Calculated properties

Task: estimate the r²SCAN result for TiN (Fm3̄m, No. 225) (stretched along [100] with all other stress components relaxed to a constant 4 GPa hydrostatic pressure, stress and strain in excess of their hydrostatic values).
Answer: d(Ti–N) of the most stretched bond at tensile strain ε = 0% 2.106 Å, d(Ti–N) of the most stretched bond at tensile strain ε = 1% 2.127 Å, d(Ti–N) of the most stretched bond at tensile strain ε = 2.5% 2.159 Å, d(Ti–N) of the most stretched bond at tensile strain ε = 5% 2.212 Å and d(Ti–N) of the most stretched bond at tensile strain ε = 7.5% 2.264 Å